Computed values

formula & symmetry & theory & result \\
\hline
InPd$_3$ & Pm-3m, cubic & the RPA on formation and cohesion (on PBEsol's orbitals) & cohesive energy E$_{coh}$ from ACFDT-RPA 3.73 eV per atom \\
Al$_2$SrTe$_4$ & I422, tetragonal & the RPA on formation and cohesion (on PBEsol's orbitals) & cohesive energy E$_{coh}$ from ACFDT-RPA 3.38 eV per atom; E$_f$ (RPA) -1.02 eV per atom \\